Calculated properties

Compound, Case, Functional, Remark, Result
Si0.5Ge0.5(100)-(2×1):H (one H per dimer atom), "etch step (*Si)SiH3 + *Ge-H → *Si-*Ge + SiH4(g) (SiH4 leaving, with a neighbour's H; once the site has reacted with 2 H2), at the Si that starts bonded to H at 1.48, H at 1.49, H at 1.49 and Si at 2.35 Å, whose 2.35 Å bond breaks, 1.22 nm² cell", r²SCAN+rVV10, may include the relief of strain in an etched pit; one random arrangement of the alloy, "zero-point vibrational energy correction to the reaction energy, products at infinite separation -0.07 eV"
β-Si3N4(0001) with 6.0 NH2 and 6.0 NH per nm², "reaction N-H* + N-Ti(OiPr)3* → (N)2Ti(OiPr)2* + iPrOH (later ligand exchange; following N-H* + Ti(OiPr)4 → N-Ti(OiPr)3* + iPrOH; the grafted Ti is bonded to one NH of the surface), 1.50 nm² cell", r²SCAN+rVV10, may be largely strain, change in zero-point energy on reaction to the separated products -0.03 eV
vitreous SnO2, "reaction Sn-O + HCl → Sn-Cl + H-O of one molecule with one Sn-O bond, at one 2.22 Å bond picked as typical, with the attacked Sn bonded to 7 O, and the leaving O to 3 Sn at angles of 113° and 139° to the bond", r²SCAN+rVV10, a learned potential made the glass; other bonds change too; the molecule falls apart with no barrier; the attacked bond doesn't fully break, zero-point contribution to the energy of reaction (referenced to the isolated molecule and pristine glass) 0.19 eV
a-SiO2 (4.1 OH/nm²), "reaction O-H* + O-Pd(acac)* → (O)2Pd* + Hacac (later ligand exchange; following O-H* + Pd(acac)2 → O-Pd(acac)* + Hacac; the grafted Pd is bonded to one O and one OH of the surface), 1.45 nm² cell", r²SCAN+rVV10, may be largely strain; one patch of a glass that a learned potential made; the initial surface has a lower form, change in zero-point energy on reaction to the separated products -0.03 eV
"GaN(0001), with three Cl for every four top Ga atoms", "ligand transfer Cl* + Zn(C2H5)2 → C2H5* + ZnCl(C2H5), which hands C2H5 to a top Ga atom (originally bonded to 3 N and 2 Cl), 1.05 nm² cell", r²SCAN+rVV10, other bonds change too; the polar slab has an unscreened field, "zero-point correction to ΔE_r, non-interacting reactants to non-interacting products 0.05 eV"
dimerized Si(100)-(2×1) with one terminal Si-H bond per dimer atom, "etch step (*Si)2(*SiH)Si• + XeF2(g) → (*Si)2(*SiH)SiF + XeF(g) (the dangling bond taking F from XeF2), 1.18 nm² cell", r²SCAN+rVV10, other bonds change too, ZPVE term in ΔE_r (sep. reactants → sep. products) 0.00 eV
"(-111) surface of monoclinic HfO2, hydroxylated with 2.3 terminal and 2.3 bridging OH per nm²", "reaction O-H* + GeCl4 → O-GeCl3* + HCl (first ligand exchange), 1.31 nm² cell", r²SCAN+rVV10, other bonds change too, reaction zero-point energy change ΔZPE (infinitely separated reactants to infinitely separated products) -0.10 eV
bare GaP(110), "etch step (*F)(*PH)GaF2 → the surface without it + GaF3(g) (GaF3 leaving; once the site has reacted with 3 HF), 1.25 nm² cell", r²SCAN+rVV10, -, "zero-point vibrational energy correction to the reaction energy, final state the separated products -0.04 eV"